DFT results

At the r²SCAN+rVV10 level, triclinic Cs$_3$RbTe$_3$S$_3$ [P1] shows a bulk modulus of 16 GPa.
According to DFT-r2SCAN, tetragonal NaCaCu$_2$O$_4$ [I4/mmm] has a bulk modulus of 122 GPa.
At the DFT-r2SCAN level, TiTa4N6 [P6322] shows a bulk modulus of 299 GPa.
At the r²SCAN+rVV10 level, TcGa2Sn [Cmce] shows a bulk modulus of 95 GPa.
According to DFT-r2SCAN, orthorhombic Cu$_2$Ge$_2$AsP$_3$ [Pmn2$_1$] has a bulk modulus of 88 GPa.
At the r²SCAN+rVV10 level, orthorhombic RuRh$_3$In$_4$ [Cmmm] shows a bulk modulus of 183 GPa.
According to r²SCAN+rVV10, monoclinic CsGeSbS$_4$ [P2$_1$] has a bulk modulus of 18 GPa.
According to r²SCAN+rVV10, tetragonal NaCuIn$_2$Te$_4$ [I-42m] has a bulk modulus of 38 GPa.